formula; case; theory; remark; log10 of the Mo(110)/SiO2 uptake rate ratio at 250 °C
clean Mo(110) surface versus an a-SiO2 surface with 4.1 OH groups per nm²; "initial uptake of MoO2Cl2 after the inhibitor bis(dimethylamino)dimethylsilane (100 Pa; a layer with a one-molecule gap in each cell wherever it stays), P_prec = 10 Pa"; transition-state theory on r²SCAN+rVV10 (no better than guessing on published processes); "this method missed its lab check on sticking probabilities; first steps on ideal surfaces, not a film's selectivity; one patch of a glass that a learned potential made; the slab has a lower form; this approach missed its lab check on selectivity; uptake on Mo(110) is rough"; 5.3